Simulation summary

LDA on r²SCAN+rVV10 geometries predicts that a free-standing (-111) film of 6 cation layers cut from monoclinic (P21/c) HfO2 (bare, doped with 2 N for O and 1 O vacancy per 44 Å² cell, dopants in the outermost cation layer) (remark: not checked against measurements) has a solution energy with NH3 consumed and H2O released of 2.724 eV per N and an E_vac offset change vs. undoped film (dopant-side face − far face) of -0.36 eV. r²SCAN+rVV10 gives a freestanding Hf0.5Zr0.5O2 membrane with (001) faces and 6 cation layers, derived from the polar oIII polymorph (Pca2_1) (polar axis c, Hf and Zr in alternate planes, 1×2 cell, with 2 × (OH⁻ added on the positive face and H⁺ added on the negative face), doped with 2 N for O and 1 O vacancy per 53 Å² cell, dopants in the middle layers) (remark: not checked against measurements; includes the doped film's leaving its phase) a solution energy with NH3 consumed and H2O released of 2.769 eV per N. LDA on r²SCAN+rVV10 geometries predicts that an isolated slab with 6 metal-atom layers built from bulk P21/c ZrO2 in the (-111) orientation (bare, doped with 2 N for O and 1 O vacancy per 44 Å² cell, dopants in the middle layers) (remark: not checked against measurements) has a solution energy with NH3 consumed and H2O released of 3.160 eV per N and a magnitude of the dopant-induced change in the vacuum potential step across the slab of 0.21 eV.